First-principles data

the Σ73 (11 5 0)[001] symmetric tilt grain boundary in bcc Mo | LAK + Landauer transport (remark: the same calculation in r2SCAN missed its lab check) | specific resistance 0.932 fΩ m² | average reflection probability R 52.2 % | conductance per area from the Landauer formula 0.5602 ×10¹⁵ S/m²
hcp Ru(0001) / about 10 Å of melt-quenched TaN / fcc Cu(111) junction, the lowest in energy of 3 small samples, listed from the bottom up, matched at 12:13 surface cells, strained by up to 1.4%, each crystal's close-packed rows turned from the last one's by 16° | r2SCAN + Landauer transport (remark: this method missed its lab check on sharp joins of pure metals; a learned potential made the glass) | specific resistance 4.76 fΩ m² | mean electron reflection probability for incidence from the lower Ru 89.5 % | ⟨R⟩ for electrons impinging from the top Cu lead 83.6 % | conductance per area from the Landauer formula 0.1817 ×10¹⁵ S/m²
CsCl-type NiAl(110) / CsCl-type IrAl(110) junction, stack given from the bottom up, maximum strain 2.3%, parallel close-packed rows | r2SCAN + Landauer transport (remark: this method missed its lab check on sharp joins of pure metals; an idealized interface) | specific resistance 4.22 fΩ m² | ⟨R⟩ for electrons incident from the bottom NiAl 84.0 % | mean reflection probability, electrons incident from upper IrAl 51.9 % | conductance per area from the Landauer formula 0.1610 ×10¹⁵ S/m²
θ-CuAl2(110)/F (11.5 nm⁻²)/θ-CuAl2(110) junction with Al termination below and Al2 termination above, lower layer first, close-packed rows parallel | r2SCAN + Landauer transport (remark: this method missed its lab check on sharp joins of pure metals; an idealized interface; may not be converged; a lower structure may exist) | specific resistance 10.1 fΩ m² | average reflection probability R 90.0 % | conductance per area from the Landauer formula 0.08942 ×10¹⁵ S/m²
sigma 13 symmetric [001] tilt grain boundary on the (510) plane of face-centred cubic Ir | r2SCAN + Landauer transport (remark: this method missed its lab check; may not be converged) | specific resistance 0.552 fΩ m² | average reflection probability R 52.9 % | conductance per area from the Landauer formula 0.9571 ×10¹⁵ S/m²
Σ75 (7-51)[11-2] symmetric tilt grain boundary in rock-salt TiC | PBEsol + Landauer transport (remark: the same calculation in r2SCAN missed its lab check on pure metals' clean boundaries) | specific resistance 6.13 fΩ m² | average reflection probability R 66.2 % | conductance per area from the Landauer formula 0.1081 ×10¹⁵ S/m²
Σ3 (11-1)/(-1-15)[1-10] asymmetric tilt grain boundary in fluorite NiSi2 | PBEsol + Landauer transport (remark: the same calculation in r2SCAN missed its lab check on pure metals' clean boundaries) | specific resistance 2.57 fΩ m² | average electron reflection coefficient, incident from the (11-1) grain 61.8 % | average electron reflection coefficient, incident from the (-1-15) grain 58.4 % | conductance per area from the Landauer formula 0.2340 ×10¹⁵ S/m²
the Σ9 (552)/(-1-12)[1-10] asymmetric tilt grain boundary in fcc Rh | r2SCAN + Landauer transport (remark: this method missed its lab check) | specific resistance 0.411 fΩ m² | average electron reflection coefficient, incident from the (552) grain 48.1 % | average electron reflection coefficient, incident from the (-1-12) grain 48.9 % | conductance per area from the Landauer formula 1.181 ×10¹⁵ S/m²
the fcc Ir(111) / Ti-terminated C49 TiSi2(010) junction, listed from the bottom up, matched at 12:6 surface cells, strained by up to 2.1%, each crystal's close-packed rows turned from the last one's by 14° | r2SCAN + Landauer transport (remark: this method missed its lab check on sharp joins of pure metals; an idealized interface; may not be converged) | specific resistance 7.38 fΩ m² | mean electron reflection probability for incidence from the lower Ir 94.8 % | mean reflection probability, electrons incident from upper TiSi2 53.6 % | conductance per area from the Landauer formula 0.1006 ×10¹⁵ S/m²
Σ61 (954)[-111] symmetric tilt grain boundary in fcc Cu | LAK + Landauer transport (remark: the same calculation in r2SCAN missed its lab check; a lower structure may exist) | specific resistance 0.139 fΩ m² | average reflection probability R 13.5 % | conductance per area from the Landauer formula 0.9742 ×10¹⁵ S/m²
L1_2 Al3Sc(111) homojunction at an interfacial S coverage of 8.1 atoms nm⁻², stacking from bottom to top, close-packed rows parallel, leads aligned | LAK + Landauer transport (remark: the same calculation in r2SCAN missed its lab check on sharp joins of pure metals; an idealized interface) | specific resistance 2.43 fΩ m² | average reflection probability R 56.8 % | conductance per area from the Landauer formula 0.2333 ×10¹⁵ S/m²
hcp Ru(10-10)–O–Ru(10-10) junction with 15.6 O atoms per nm², lower layer first, close-packed rows parallel | r2SCAN + Landauer transport (remark: this method missed its lab check on sharp joins of pure metals; an idealized interface; it has moments that may be an artifact) | specific resistance 1.42 fΩ m² | average reflection probability R 66.8 % | conductance per area from the Landauer formula 0.4703 ×10¹⁵ S/m²
Σ9 (221)[1-10] symmetric tilt grain boundary in fluorite CoSi2 | r2SCAN + Landauer transport (remark: this method missed its lab check on pure metals' clean boundaries) | specific resistance 1.97 fΩ m² | average reflection probability R 61.6 % | conductance per area from the Landauer formula 0.3122 ×10¹⁵ S/m²
the hcp Ru(0001) / Os2Al3-type Ru2Al3(110) junction, listed from the bottom up, matched at 15:3 surface cells, strained by up to 1.8%, each crystal's close-packed rows turned from the last one's by 25° | LAK + Landauer transport (remark: the same calculation in r2SCAN missed its lab check on sharp joins of pure metals; an idealized interface) | specific resistance 1.99 fΩ m² | mean electron reflection probability for incidence from the lower Ru 82.0 % | mean reflection probability, electrons incident from upper Ru2Al3 40.3 % | conductance per area from the Landauer formula 0.3068 ×10¹⁵ S/m²
fcc Cu(111) / Pnma Rh2Si(010) junction, ordered bottom → top, 14:2 lateral supercell, strained ≤2.7%, close-packed directions in parallel | PBEsol + Landauer transport (remark: the same calculation in r2SCAN missed its lab check on sharp joins of pure metals; an idealized interface) | specific resistance 2.01 fΩ m² | mean electron reflection probability for incidence from the lower Cu 74.3 % | mean reflection probability, electrons incident from upper Rh2Si 40.3 % | conductance per area from the Landauer formula 0.2854 ×10¹⁵ S/m²
hcp Ru(0001) / L12 Al3Sc(111) junction, stack given from the bottom upwards, 13:3 matched surface cells, coherency strain up to 1.3%, azimuthal misorientation 16° between successive crystals' close-packed rows | PBEsol + Landauer transport (remark: the same calculation in r2SCAN missed its lab check on sharp joins of pure metals; an idealized interface) | specific resistance 1.50 fΩ m² | mean electron reflection probability for incidence from the lower Ru 77.8 % | mean reflection probability, electrons incident from upper Al3Sc 32.7 % | conductance per area from the Landauer formula 0.3685 ×10¹⁵ S/m²
fcc Cu(111) / Al3-terminated C15 Al2Ca(111) junction, stack given from the bottom upwards, 19:4 matched surface cells, coherency strain up to 1.2%, azimuthal misorientation 23° between successive crystals' close-packed rows | LAK + Landauer transport (remark: the same calculation in r2SCAN missed its lab check on sharp joins of pure metals; an idealized interface; a layer is distorted or partly rebuilt) | specific resistance 1.00 fΩ m² | mean electron reflection probability for incidence from the lower Cu 60.1 % | mean reflection probability, electrons incident from upper Al2Ca 28.6 % | conductance per area from the Landauer formula 0.4437 ×10¹⁵ S/m²
the Mo2N (fcc metal with ordered N in half of its octahedral holes)(001) / bcc Mo(110) junction, listed from the bottom up, matched at 3:8 surface cells, strained by up to 2.4%, each crystal's close-packed rows turned from the last one's by 8° | r2SCAN + Landauer transport (remark: this method missed its lab check on sharp joins of pure metals; an idealized interface; may not be converged; it has moments that may be an artifact) | specific resistance 1.70 fΩ m² | ⟨R⟩ for electrons incident from the bottom Mo2N 54.9 % | ⟨R⟩ for electrons impinging from the top Mo lead 68.9 % | conductance per area from the Landauer formula 0.3651 ×10¹⁵ S/m²
bcc Mo(110)/melt-quenched TaN/bcc Mo(110) junction with a TaN thickness of about 5 Å, lowest-energy structure of 3 small-cell samples, stack written from bottom to top, close-packed directions parallel | r2SCAN + Landauer transport (remark: this method missed its lab check on sharp joins of pure metals; a learned potential made the glass; the film has reacted with the leads) | specific resistance 2.49 fΩ m² | average reflection probability R 74.3 % | conductance per area from the Landauer formula 0.2980 ×10¹⁵ S/m²
the fcc Al(111) / MnP-type NiSi(010) junction, listed from the bottom up, matched at 4:1 surface cells, strained by up to 2.2%, each crystal's close-packed rows turned from the last one's by 14° | LAK + Landauer transport (remark: the same calculation in r2SCAN missed its lab check on sharp joins of pure metals; an idealized interface) | specific resistance 1.13 fΩ m² | mean electron reflection probability for incidence from the lower Al 69.3 % | mean reflection probability, electrons incident from upper NiSi 24.6 % | conductance per area from the Landauer formula 0.4144 ×10¹⁵ S/m²
Σ9 (110) twist grain boundary in bcc W | LAK + Landauer transport (remark: the same calculation in r2SCAN missed its lab check) | specific resistance 2.30 fΩ m² | average reflection probability R 61.7 % | conductance per area from the Landauer formula 0.2678 ×10¹⁵ S/m²
the (21-32) twin boundary in hcp Zr | r2SCAN + Landauer transport (remark: this method missed its lab check) | specific resistance 3.02 fΩ m² | average reflection probability R 60.1 % | conductance per area from the Landauer formula 0.1991 ×10¹⁵ S/m²
bcc Mo(110) / 9 atomic planes of O-terminated monoclinic MoO2(010) / hcp Ru(0001) junction, films in order from the bottom, supercell of 23/6/27 surface cells, strained ≤ 4% to match, close-packed rows of each film at 5° then 24° to those of the film below | r2SCAN + Landauer transport (remark: this method missed its lab check on sharp joins of pure metals; an idealized interface; a layer is distorted or partly rebuilt; a lower structure may exist) | specific resistance 4.18 fΩ m² | mean electron reflection probability for incidence from the lower Mo 82.0 % | ⟨R⟩ for electrons impinging from the top Ru lead 88.1 % | conductance per area from the Landauer formula 0.2033 ×10¹⁵ S/m²
bcc Mo(110)/melt-quenched TiN/bcc Mo(110) junction with a TiN thickness of about 15 Å, lowest-energy structure of 3 small-cell samples, stack written from bottom to top, close-packed directions parallel | LAK + Landauer transport (remark: the same calculation in r2SCAN missed its lab check on sharp joins of pure metals; a learned potential made the glass) | specific resistance 5.41 fΩ m² | average reflection probability R 85.8 % | conductance per area from the Landauer formula 0.1586 ×10¹⁵ S/m²